DFT results

formula & system & method & remark & result \\
\hline
CH3OH* → CH3O* + H* on Mo(321) precovered with 6.3 Br/nm² & in-plane cell area 1.11 nm² & optB88-vdW//rev-vdW-DF2 & the same calculation in rev-vdW-DF2 missed its lab check on clean surfaces' barriers & transition-state energy relative to the adsorbed reactant 0.35 eV; reverse activation energy relative to the separately adsorbed products 1.71 eV; ΔΔE_TS (covered − clean, each vs. gas phase) 0.28 eV \\
CHCHCHC(ads) → CHCHCH(ads) + C(ads) on Rh(100) & - & optB88-vdW//rev-vdW-DF2 & the same calculation in rev-vdW-DF2 missed its lab check & transition-state energy relative to the adsorbed reactant 0.76 eV \\
reaction Ir(EtCp)(chd)* → Ir(cyclo[CH2CHCHCHCHCH])(EtCp)* + H* on Ir(211) & chd: 1,3-cyclohexadiene & RPBE//rev-vdW-DF2 & an adsorbate's ring lies on the surface, and has nearly left its metal; DFT didn't follow the whole path & transition-state energy relative to the adsorbed reactant 0.12 eV \\
conversion of adsorbed CH3CH2I to adsorbed CH2CH2I plus adsorbed hydrogen on Ru(0001) covered beforehand by 1.3 DMPD per nm² & 1.59 nm² cell, dmpd: 2,4-dimethylpentadienyl & optB88-vdW//rev-vdW-DF2 & the same calculation in rev-vdW-DF2 missed its lab check on clean surfaces' barriers; the saddle is mainly another motion than the bond's breaking; a reactant or product has no intact minimum; further bonds break past the saddle & transition-state energy relative to the adsorbed reactant 0.20 eV \\